With PBEsol, we obtain for BaCaAg2Zn2 (P-3m1, No. 164) (remark: without LO-TO splitting) a highest-frequency Γ mode without LO–TO splitting of 188 cm-1.

With HSE06, we obtain for dicobalt carbide (Pnnm, No. 58) (+2.4% strain along [100], no Poisson relaxation) a frequency of the lowest Γ-point optical mode (negative values denote imaginary frequencies) of 123.0 cm-1.